## PdS2 (palladium disulfide) (Pa-3), on the lattice of PdSe2
GGA-PBE results
average nearest-neighbour interatomic distance: 2.261 Å
S-site bond length averaged over the 4 nearest neighbours: 2.520 Å

## MoRu5 (Cm)
LDA results
unit cell dimension a: 9.708 Å
b-axis length: 2.691 Å
unit-cell parameter c: 6.328 Å
mass per unit volume: 12.43 g cm⁻³
average nearest-neighbour interatomic distance: 2.620 Å
angle β between the conventional lattice vectors a and c: 103.6 °

## Y2GeSiO7 (Cm), +1.5% uniaxial strain along [001]
GGA-PBE results
distance from Si to its farthest first-shell neighbor: 1.660 Å
mean lateral strain ε_lat: -0.500 %

## Ba2ZrTiO6 (P4/mmm), -1.5% uniaxial strain along [110]
r²SCAN results
mean lateral strain ε_lat: 0.365 %

## W2Cr5N7 (P-6m2)
PET-OMat-S (machine-learned potential) results
elastic modulus C44: 104.1 GPa
Hill-averaged Poisson ratio: 0.251
speed of sound (longitudinal, polycrystalline): 7.055 km s⁻¹
speed of sound (shear waves, polycrystal): 4.067 km s⁻¹
Debye temperature from elastic constants: 649.6 K

## PtCoNiSi6 (P3m1), at 4.5 GPa
GGA-PBE results
mean atomic volume: 13.8 Å³/atom

## GeSi2N4 (Cc), -2% uniaxial strain along [001]
PBE+D3(BJ) results
remark: doubtful
harmonic average of the effective mass of holes over crystal directions: 1.250 mₑ

## Pt2Ir2GeSi3 (Pm)
MACE-MPA-0 (machine-learned potential) results
ΔH_f: -0.64 eV atom⁻¹

## ZrCo6Si6 (P6/mmm)
r²SCAN results
D(E) averaged from about 0.4 eV below to about 0.4 eV above E_F: 0.535 states/eV per atom

## pyrochlore cadmium pyrotantalate, +3% biaxial strain in the (001) plane
GGA-PBE results
computed direct gap E_g,dir: 2.053 eV

## GaAl3AsSb3 (Cm), -1% biaxial strain in the (100) plane
PBE+D3(BJ) results
average electron effective mass: 0.07 mₑ

## Si (elemental silicon)
PBE0 results
computed direct gap E_g,dir: 4.080 eV
lab value: smallest direct gap 3.37 eV (0 K, at Gamma point)

## cubic barium difluoride (Fm-3m)
r²SCAN results
computed energy band gap: 7.28 eV
lab value: band gap 10.6 eV

## Ca2WMoO8 (C2), -3.6% uniaxial strain along [010]
GGA-PBE results
computed direct gap E_g,dir: 3.278 eV

## CoNiGe2 (Pmc21), +1% uniaxial strain along [010], other dimensions held
LDA results
average nearest-neighbour interatomic distance: 2.296 Å
smallest first-neighbour distance of cobalt: 2.289 Å
distance from Co to its farthest first-shell neighbor: 2.842 Å

## Be (beryllium) (P6_3/mmc), +1.6% biaxial strain in the (0001) plane
GGA-PBEsol results
remark: without LO-TO splitting
ω_max(Γ): 688 cm-1